compound, symmetry, theory, formation energy from the elements [eV atom⁻¹]
Al3SbAs2, "P-3m1, trigonal", LAK, 0.01
Zn3Pb2MgTe6, "P3m1, trigonal", hybrid DFT (HSE06), -0.52